H-occupied O vacancy in amorphous Sn-Zn oxide with Sn:Zn = 1:1
functional: HISS
remark: a learned potential made the glass; not checked against measurements; some of its traps are shallow in r2SCAN, and may ionise in a larger cell
standard deviation over sites of the Fermi level at which charge states +1 and -1 have equal formation energy: 0.40 eV
site-to-site variation (standard deviation) of the +1/-1 level, after any energetically favourable hop at each charge: 0.25 eV

ordered In₀.₅Al₀.₅P (P4̄m2, tetragonal), W(In), growth conditions chosen to minimise the dopant's formation energy, chemical potentials of -0.09 eV (W) and 0 eV (In) referenced to the elements
functional: r2SCAN with HSE06 band edges
remark: an unsure finite-size correction; not checked against measurements
formation energy at the VBM for charge state -3: 10.46 eV

SiC (P6₃mc, hexagonal), (0001) surface plane, wurtzite structure, 20.2 Å slab, relaxed in the 1×1 cell, cut between atomic planes 1.90 Å apart, with Si outermost on one side and C on the other, on the side cut with C outermost, for the C atom 2.38 Å below the outermost atom
functional: r2SCAN
remark: may depend on the slab's thickness
outward relaxation relative to the bulk-terminated position: -0.02 Å
in-plane shift Δr_∥ from the bulk lattice site: 0.00 Å
net Bader charge: -2.69 e
nearest C–Si separation: 1.876 Å
local magnetic moment: 0.10 μB

diamond-cubic Ge, P(Ge)–V(Ge) center, net magnetization 0 μB (q = -1), 1 μB (q = -2)
functional: DD-r2SCAN
remark: the spin is unsure; depends on the cell's size; such barriers missed their lab check, and real ones can be far lower
Marcus activation energy for electron capture by the defect in charge state -1: 0.64 eV

atomic I on Al-terminated Al₃Ta(110) with 6.5 I per nm² preadsorbed, A = 1.4 nm²
functional: rev-vdW-DF2
remark: this method missed its lab check on clean surfaces; the layer rearranges into a higher form than its reference, and a lower one may exist; an adsorbed state may be short-lived; the layer has a lower arrangement that the search missed
adsorption energy (negative values indicate binding): -1.55 eV
shift in adsorption energy vs. the clean surface (positive if weaker): 1.34 eV

rutile TiO₂ (P4₂/mnm, tetragonal), Co(Ti), charge 0, spin 1/2, about C1 symmetry, nucleus: O with 3 Ti at 1.92 to 2.01 Å, 4.05 Å from the atom with the most spin
functional: HSE06
remark: a lower, rearranged state exists
oxygen-17 hyperfine interaction tensor eigenvalue closest to zero: 0.10 MHz
¹⁷O HFC principal value A_ii (second largest in magnitude): 0.10 MHz
largest-magnitude principal value of the ¹⁷O hyperfine tensor: -1.52 MHz
core contribution to the ¹⁷O Fermi contact term: 0.33 MHz

wurtzite GaN (P6₃mc, hexagonal), Li(Ga)–Mg(Ga) center, charge -1, C1 but nearly Cs symmetry, local vibrational mode: the 3rd highest of 5, mostly of atoms other than the defect's Li, in a phonon gap
functional: r2SCAN
remark: its lab check passed, but had no case like this; a nearby empty level may soften the modes too much
ω_harm: 411 cm^-1
vibrational frequency in the harmonic approximation with lithium-6 rather than lithium-7 in the defect centre: 413 cm^-1
harmonic vibrational frequency with one ¹⁴N atom 2.17 Å from the defect's Li replaced by ¹⁵N: 404 cm^-1

amorphous In-Ga-Zn-O (In:Ga:Zn = 2:3:1), O atom (neighbours Ga at 1.82 Å (which has 4 O), In at 2.13 Å (5 O), In at 2.15 Å (6 O); 3.06 Å from the defect) at interstitial H (charge -1; as H on metal; nearest metals In at 1.9 Å, In at 2.0 Å, Ga at 2.7 Å, In at 3.1 Å and Zn at 3.2 Å)
functional: r2SCAN ΔSCF
remark: not checked against measurements; a learned potential made the glass; usually not the lowest form at this charge; includes a lasting rearrangement of the glass; without the cell's charged background, about 0.2 eV higher per unit of positive charge
O 1s chemical shift in binding energy, referenced to the average of all O sites in the defect-free film: -0.28 eV

HfC (Fm-3m), slip by 1/2[1-10] on (111)
functional: RPBE on r2SCAN geometries
remark: not checked against measurements
unstable stacking energy, atoms relaxed only perpendicular to the fault plane: 3321 mJ/m²

monoclinic HfO₂, S(O)–Hᵢ center, O site with Hf coordination number 3 and average bond distance 2.08 Å, supercell moment 0 μB for charge +1, 1 μB for charge 0
functional: HISS
remark: one charge is never the lowest (negative U); the host also self-traps holes; such values missed their lab check
luminescence band width at 0 K for capture of a hole by the defect with charge 0: 0.54 eV

Si(111) surface whose outermost atoms are each bonded to one terminal H, ordered monolayer of the alkene C13H24 (Si-H* + R-CH=CH2 → Si-CH2CH2R*, R = undec-10-enyl), 3.91 molecules per square nanometre, with 2 in the computational cell
functional: rev-vdW-DF2
remark: this kind of calculation missed its lab check; such tilts were far too large
average cant angle of the tails, measured from the surface normal: 48.5 deg

Ni2Al3 (P-3m1), interstitial W next to a vacancy of Ni, in a hole beside the vacant site
functional: LAK + defect scattering theory
remark: not checked against measurements
direction-averaged residual resistivity per atomic percent in the dilute limit: 54.1 μΩ cm per at.%